{"formula": "Ti8C3N4", "sg": "P4332", "xc": "DFT (PBEsol)", "line resistivity at 8 nm linewidth and 300 K (square cross-section) [μΩ-cm]": 125.0}